At the r2SCAN level, CrO (space group P42/mmc) (-0.8% biaxial strain in the (001) plane) shows a conduction-band effective mass of 0.92 m0.

According to PBEsol+DMFT, PdCoO2 delafossite (+3.6% shear deformation between [1-100] and [0001]) has a maximum PM-phase persistent d-shell moment of 0.078 Bohr magnetons, a maximum short-time (τ = 0) d-shell moment of 1.037 Bohr magnetons and a quasiparticle mass renormalisation of 1.233.

At the r2SCAN+D3(BJ) level, C2H6Zn (space group P2_1/c) shows a calculated minimum vertical band gap of 4.819 eV.

At the PBEsol level, IrGe (space group Pnma) (+5.4% shear deformation between [100] and [001]) shows a density of states within about 0.2 eV of the Fermi energy of 0.543 states/eV per atom, an E_strain of 10.56 meV/atom and a τ_shear of 3.988 GPa.